r2SCAN, harmonic run on perovskite barium zirconium sulfide (Pnma), element: Ba finished: lowest zone-center optical phonon frequency from r2SCAN (imaginary modes shown as negative) = 52 cm⁻¹, ω_max(Γ) (r2SCAN, no LO-TO splitting) = 422 cm⁻¹, DFT (r2SCAN) frequency of the lowest-lying period-doubling lattice mode (imaginary taken as negative) = 34 cm⁻¹, frequency of the most unstable phonon mode from r2SCAN (negative, or 0 if all modes are stable) = 0 cm⁻¹, r²SCAN maximum phonon frequency ω_max = 422 cm⁻¹, r2SCAN phonon frequency averaged over all modes = 172 cm⁻¹
r2SCAN, harmonic run on SrTa2H7 (I41md) finished: lowest zone-center optical phonon frequency from r2SCAN (imaginary modes shown as negative) = 73 cm⁻¹, ω_max(Γ) (r2SCAN, no LO-TO splitting) = 1726 cm⁻¹, DFT (r2SCAN) frequency of the lowest-lying period-doubling lattice mode (imaginary taken as negative) = -85 cm⁻¹, r²SCAN maximum phonon frequency ω_max = 1727 cm⁻¹